DFT results

Crystal, Symmetry, System, Theory, Remark, Result
NaBiF2Br2, P4mm, -1% biaxial strain in the (001) plane, PBEsol, -, lowest optical phonon at the zone centre (negative if imaginary) 48.90 cm⁻¹
orthorhombic Na4AuVO5, Cmcm, -, PBE+U, -, net magnetic moment 0.14 μB per atom
trigonal GaB5N4As2, P3m1, at 2 gigapascals, rev-vdW-DF2, -, lattice constant a 2.570 Å; lattice constant c 23.02 Å; density 4.156 g/cm³; mean distance to the nearest neighbour 1.749 Å; shortest distance from As to its first shell of neighbours 2.240 Å; longest distance from As to its first shell of neighbours 2.570 Å
hexagonal Ni2In, P63/mmc, at 4.5 gigapascals, r2SCAN, "doubtful: the average over energy may be far from the value at the Fermi level itself, and can even change the other way", density of states within about 0.2 eV of the Fermi level 0.630 states/eV per atom
wurtzite InAs, P63mc, -4.5% biaxial strain in the (0001) plane, PBE, -, lowest optical phonon at the zone centre (negative if imaginary) 37.73 cm⁻¹
Co3Pt2Cu3, P4mm, -2% biaxial strain in the (001) plane, PBEsol, -, net magnetic moment 0.70 μB per atom
cubic KNaWCl6, F-43m, -, r2SCAN, -, density of states within about 0.2 eV of the Fermi level 1.042 states/eV per atom
HfCo6Ge3Si3, P-6m2, -, MACE-MPA-0 (machine-learned potential), -, lowest optical phonon at the zone centre (negative if imaginary) -93.02 cm⁻¹